{"formula": "Sc10Ge6C", "sg": "P-31m, no. 162", "case": "(0001) face, terminated by 3 Ge, with 3 Sc beneath and, on the other side, terminated by 2 Sc, with 3 Ge beneath", "xc": "r2SCAN meta-GGA", "mean surface energy [J/m²]": 1.33, "mean tensile surface stress averaged over directions [N/m]": 0.0}